Computed values

| Formula | Symmetry | System | Functional | Remark | Result |
|---|---|---|---|---|---|
| dissociative ionization of gas-phase PbOF by electron impact to give PbF⁺ + O + 2e⁻ | - | - | PBE0-D3(BJ)//ωB97X-D3(BJ) | not checked against measurements | thermochemical threshold Eth(0 K) 10.25 eV |
| IGZO (InGaZnO₄) | P2/m | interstitial hydrogen atom adjacent to an indium vacancy, Ga and Zn ordered in rows, charge -1, spin 1/2, on the In site with 6 O at a mean 2.19 Å, about Cs symmetry, nucleus: Ga with 5 O at 1.87 to 2.20 Å, 4.63 Å from the atom with the most spin, mean of 2 alike | PBEsol on HSE06 geometries | - | ⁶⁹Ga quadrupole coupling constant -8.82 MHz; Voronoi spin population of the atom 0.000 electrons |
| gaseous PtI4 | - | name: platinum tetraiodide | ωB97M-V//ωB97X-D3(BJ) | not checked against measurements | adiabatic ionization energy (rearranged cation) 7.99 eV; adiabatic electron affinity 4.59 eV |
| tantalum (Ta) | Im-3m | free-standing 1.87 nm thick (110) film, 8-atomic-layer film with current flowing along [001] at 300 K | PBEsol on rescaled r2SCAN geometries | not checked against measurements | G_ball/W (ΔEF = -0.2 eV) 42.8 G₀/nm; G_ball/W (ΔEF = -0.1 eV) 41.7 G₀/nm; G_ball/W (ΔEF = +0.1 eV) 38.8 G₀/nm; G_ball/W (ΔEF = +0.2 eV) 36.3 G₀/nm |
| 4H-silicon carbide | - | silicon divacancy, on two quasi-cubic Si lattice sites, total spin moment 2 μB in the 0 charge state and 3 μB in the -1 charge state | HISS | the same atoms are lower as another defect; the spin is unsure; may be a broken-symmetry spin state; such values missed their lab check | emission linewidth at 0 K for electron capture by the 0 charge state 0.38 eV; PL band width W(0 K) for hole capture by the -1 state 0.41 eV |
| bond cleavage in SiH₂N(CH₃)₂* yielding N(CH₃)₂* and SiH₂* on a hexagonal MoSi₂(10-11) surface terminated by Si atoms | - | - | RPBE//rev-vdW-DF2 | not checked against measurements; the surface itself rearranges | reaction energy relative to isolated adsorbed species, without coadsorbate interactions -0.15 eV |
| cyclo[CH(O)CH₂CHCHCHCH]_ads → cyclo[CCH₂CH(O)CHCHCH]_ads + H_ads at the molybdenum (110) surface | - | - | rev-vdW-DF2 | this method missed its lab check | forward barrier Ea,fwd, referenced to the adsorbed reactant 0.60 eV |
| intermediate IM2 in the attack of H₃PO₄ on ZrF₃-OZr(OH)₃ (a molecular model of ZrO₂) leading to Zr–O cleavage in water | - | 3 further explicit waters, etchant at 1 mol/L, a path on which the metal first binds the new group; at this point: with the bond whole and a new group other than water on the metal | ωB97M-V/SMD//B3LYP-D4 | - | Zr(central)–O(leaving) Wiberg index 0.37; q_IAO(central Zr) 1.88 e; IAO charge on the leaving O -0.82 e |
| bond cleavage in gaseous SbFCl₂⁻ yielding SbFCl⁻ and a neutral Cl atom | - | - | ωB97M-V//ωB97X-D3(BJ) | not checked against measurements; a ground state's spin is unsure | dissociation energy D_0 3.55 eV |
| glassy Ga₂O₃ | - | O atom (bonded to 3 Ga; 3.97 Å from the defect) at interstitial H (charge +1; as a hydroxyl; nearest metals Ga at 2.5 Å, Ga at 2.6 Å, Ga at 2.6 Å, Ga at 3.2 Å and Ga at 3.3 Å) | LAK on r2SCAN geometries | such values missed their lab check; a learned potential made the glass | NQCC C_Q for ¹⁷O 5.50 MHz |
| c-silicon | - | interstitial oxygen atom adjacent to substitutional aluminum, charge +1, C2v symmetry, local vibrational mode: the 2nd highest of 3, an asymmetric Si-Al-Si stretch | HSE06 at r2SCAN's lattice | - | vibrational wavenumber in the harmonic approximation using a cell with 64 sites and a single k point 550 cm^-1 |
| Re₂C | P6₃/mmc | - | r2SCAN + Boltzmann transport | this method missed its lab check | electrical resistivity due to phonon scattering at 373 K, current along a 14.9 μΩ-cm; c-axis phonon-limited resistivity at 373 K 6.01 μΩ-cm; direction-averaged phonon-limited resistivity at 373 K 9.98 μΩ-cm |
| interstitially dissolved P in the subsurface region of NiSi(111) terminated by Ni and Si | - | axes b < a < c, 1.3 P atoms/nm², most stable site up to 2.15 Å deep | r2SCAN+rVV10 on rescaled rev-vdW-DF2 geometries | the same calculation in rev-vdW-DF2 missed its lab check on pure metals; metastable, as a structure with a displaced host atom lies over 1 eV lower | E_abs(P) vs. PH₃(g) − 3/2 H₂(g) (exothermic if < 0) 2.30 eV; E − E(P on surface) 3.60 eV |
| amorphous SiO₂ with 4.1 OH/nm² | - | reaction O-H* + O-ZrCl3* → (O)2ZrCl2* + HCl (later ligand exchange; following O-H* + ZrCl4 → O-ZrCl3* + HCl; the grafted Zr is bonded to one O and one OH of the surface), 1.45 nm² surface cell | HSE06-D3(BJ)//r2SCAN+rVV10 | r2SCAN+rVV10 missed its lab check on barriers; a higher saddle may lie on the way; one patch of a glass that a learned potential made; the saddle may be that of another motion | reaction barrier 0.51 eV; reverse reaction barrier relative to the adsorbed product state 0.00 eV; ΔE‡_overall, largest rise from any state to a subsequent one, desorption step included 0.80 eV |
| adsorbed RhO(hfac) on rhodium (111) | - | hfac: hexafluoroacetylacetonate | optB88-vdW//rev-vdW-DF2 | the same calculation in rev-vdW-DF2 missed its lab check | formation energy w.r.t. Rh(s) + H₂O(g) + CH₄(g) + HF(g) + H₂(g) 9.28 eV |
| amorphous GaZnO_x (Ga/Zn = 1/5) | - | O atom (neighbours Ga at 1.90 Å (which has 4 O), Zn at 1.96 Å (4 O), Zn at 2.04 Å (4 O), Zn at 2.05 Å (4 O); 2.46 Å from the defect) at interstitial H (charge -1; as H on metal; nearest metals Ga at 1.6 Å, Zn at 2.0 Å, Zn at 2.8 Å, Zn at 2.9 Å and Zn at 3.1 Å) | HSE06 on r2SCAN geometries | such values missed their lab check; a learned potential made the glass; usually not the lowest form at this charge; includes a lasting rearrangement of the glass; the sign means little, as η is near 1 | NQCC C_Q for ¹⁷O 2.07 MHz; quadrupole asymmetry parameter η 0.92 |
| bond cleavage in gaseous GeH₂(OH)⁻ yielding GeH(OH)⁻ and a neutral H atom | - | - | ωB97M-V//ωB97X-D3(BJ) | not checked against measurements | dissociation energy D_0 2.93 eV |
| wurtzite-structure AlN containing 8.33 at.% magnesium and 8.33 at.% silicon relative to total cations | - | (0001) film, biaxial strain ε = +1%, one quasi-random cation arrangement in an Al₄₀Mg₄Si₄N₄₈ cell | DFT (LDA) | not checked against measurements | unit-cell edge length a 3.125 angstrom; cell length c 4.921 angstrom |
| SrNiSi₃ | I4mm | r2SCAN-relaxed structure | DFT-r2SCAN | - | ρλ along the a axis at constant λ 13.2 ×10⁻¹⁶ Ω m²; ρ₀λ product along c (constant mean free path approximation) 22.3 ×10⁻¹⁶ Ω m²; ρ·λ (constant-MFP model, with ρ taken as 3/Tr σ) 15.3 ×10⁻¹⁶ Ω m² |
| contact between (111)-oriented fcc Cu and (0001)-oriented hcp Ru | - | energetically best of 3 small realizations, bottom/top, coincidence cell of 13:12 surface cells, strained by ≤ 1.4%, close-packed directions 16° apart, ≈50% of atoms swapped at random between the two planes in contact | DFT-PBEsol | the same calculation in r2SCAN missed its lab check; the mixing is imposed, and needn't be stable | work of adhesion of ruthenium on copper, including the energy of demixing 2.67 J/m² |
| substitutional Cl at a site 0.3 Å below the Ru(10-11) surface | - | chlorine relaxes away from the ideal site | r2SCAN+rVV10 on rescaled rev-vdW-DF2 geometries | the same calculation in rev-vdW-DF2 missed its lab check on pure metals | substitution energy ΔE_sub (Cl source: HCl gas minus 0.5 H₂, Ru sink: solid Ru) -0.57 eV; ΔE_seg (this site minus the equivalent site at 4.4 Å depth) -5.16 eV |
| wurtzite GaN | P63mc | Li on Ga's site | DD-RSH-CAM | - | zero-phonon line for electron capture in charge state -1 2.07 eV; structural relaxation energy after a defect of charge -1 captures an electron 0.76 eV; average phonon energy for electron capture in charge state -1 55 meV; lower bound on the Huang–Rhys factor S for electron capture in charge state -1 13.9; configuration-coordinate crossing-point barrier for electron capture by the -1 charge state 0.56 eV; luminescence band maximum for radiative capture of an electron by the defect with charge -1 1.31 eV |
| gas-phase dissociative electron attachment e⁻ + SnMe2(SiH3) → SnMe2 + SiH3⁻ | - | - | ωB97M-V//ωB97X-D3(BJ) | not checked against measurements | thermochemical threshold Eth(0 K) 0.20 eV |
| amorphous In-Ga-Zn oxide (In:Ga:Zn = 1:1:2) | - | Ga atom (bonded to 4 O; 3.30 Å from the defect) at interstitial H (charge -1; as a hydroxyl; nearest metals Zn at 2.5 Å, In at 2.6 Å, Zn at 2.6 Å, Zn at 2.9 Å and Zn at 3.0 Å) | HSE06 on r2SCAN geometries | such values missed their lab check; a learned potential made the glass; it may ionize in a larger cell; metals trap two of the electrons, and in HSE06 such forms are almost never as stable as charge +1; includes a lasting rearrangement of the glass | ⁷¹Ga quadrupole coupling constant (C_Q) 9.0 MHz |
| LuPtGa | Pnma | crystal structure from r2SCAN, cell edges b, a, c in order of increasing length | PBEsol + Boltzmann transport with a constant mean free path | not checked against measurements | [ρ(B) − ρ(0)]/ρ(0) (orbital, B ⊥ J, mean of three axes, Bλ = 100 T nm) 2.4 %; [ρ(B) − ρ(0)]/ρ(0) (orbital, B ⊥ J, mean of three axes, Bλ = 1000 T nm) 51 %; longitudinal orbital magnetoresistance Δρ/ρ at Bℓ = 100 T nm, averaged over three axes 1.1 %; longitudinal orbital magnetoresistance Δρ/ρ at Bℓ = 1000 T nm, averaged over three axes 18 % |
| SiHCl₂ adsorbate on the Si termination of TiSi₂(111) (C54 structure) with an existing chlorine adlayer of 10.3 atoms nm⁻² | - | surface cell area 1.36 nm² | rev-vdW-DF2 | the surface itself rearranges; the layer rearranges into a higher form than its reference, and a lower one may exist; an adsorbed state may be short-lived; the layer has a lower arrangement that the search missed; may include a further rebuilding of the surface | sum of net atomic Bader charges over the adsorbate 0.00 e; Δφ on adsorption 0.05 eV; highest harmonic vibrational frequency of the adsorbate 2182 cm^-1 |
| TiO₂/SiO₂ superlattice (rutile phase, (100) stacking) | - | alternating 5 and 1 cation layers, stress-free, space group P2/m | HSE06 on r2SCAN+rVV10 geometries | not checked against measurements | calculated band-gap energy 3.22 eV |
| a shorted capacitor of tetragonal (P4mm) KNbO3 (001) between Co-ended CoAl(001) electrodes | - | 17 cation planes thick, ending in NbO2, CsCl-type CoAl strained to fit the film, abrupt single-domain model, planes counted from the interface that the polarization points away from | r2SCAN+rVV10 | not checked against measurements | local cation–anion polar displacement normal to the interface at cation plane 7 0.10 angstrom; local cation–anion polar displacement normal to the interface at cation plane 8 0.05 angstrom; local cation–anion polar displacement normal to the interface at cation plane 9 0.10 angstrom; local cation–anion polar displacement normal to the interface at cation plane 10 0.05 angstrom; local cation–anion polar displacement normal to the interface at cation plane 11 0.10 angstrom; local cation–anion polar displacement normal to the interface at cation plane 12 0.05 angstrom |
| pentatitanium trisilicide (Ti₅Si₃) | P6₃/mcm | interstitial platinum atom | RPBE on r2SCAN geometries | not checked against measurements; a lower electronic state may exist | impurity formation energy of Pt with μ_Pt = E_bulk(Pt) 0.23 eV |
| TaP | I41md | free-standing 0.5 nm thick (100) film, 3 atomic layers | DFT-r2SCAN | magnetic here, unlike the bulk, perhaps spuriously | N(EF) 0.492 states/(eV atom) |
| polar orthorhombic hafnium oxide | Pca2₁ | interstitial gold atom | DD-RSH-CAM | this charge state isn't settled | shortest Au–O bond length, q = -3 2.47 angstrom |
| Ag at the Σ5 (210)[001] symmetric tilt grain boundary in fcc Ir | - | substituting for Ir, 1.21 solute atoms per nm² | PBEsol + Landauer transport | the same calculation in r2SCAN missed its lab check on pure metals' clean boundaries; may not be converged | solute-induced increase in specific grain boundary resistance 0.054 fΩ m²; area-normalized resistance 0.502 fΩ m²; mean reflection coefficient for electrons 50.9 %; area-normalised Landauer conductance, G/A 1.014 ×10¹⁵ S/m² |